DFT results

When the reaction N-H* + SnMe(NMe2)3 → N-SnMe(NMe2)2* + HNMe2 (first ligand exchange) on β-Si3N4(0001) with 6.0 NH2 and 6.0 NH per nm² (1.50 nm² cell) is calculated with transition-state theory on HSE06-D3(BJ)//r2SCAN+rVV10 (remark: r2SCAN+rVV10 missed its lab check on barriers), the common logarithm of the rate coefficient in s⁻¹ for reaction from the adsorbed state at T = 100 °C is 2.1, the common logarithm of the rate coefficient in s⁻¹ for reaction from the adsorbed state at T = 200 °C is 4.2, the common logarithm of the rate coefficient in s⁻¹ for reaction from the adsorbed state at T = 300 °C is 5.5 and the common logarithm of the rate coefficient in s⁻¹ for reaction from the adsorbed state at T = 400 °C is 6.5. We ran transition-state theory on r2SCAN+rVV10 on the reaction O-Pd(acac)* + HCOOH → O-Pd(O2CH)* + Hacac (co-reactant's ligand exchange; following O-H* + Pd(acac)2 → O-Pd(acac)* + Hacac; the grafted Pd is bonded to one O and one OH of the surface) on α-cristobalite SiO2(101) at a hydroxyl coverage of 4.9 nm⁻² (one OH per silanol Si) (1.63 nm² cell) (remark: this method missed its lab check on barriers; the products lie above the transition state) and found that its common logarithm of the rate coefficient in s⁻¹ for reaction from the adsorbed state at T = 400 °C is 3.5.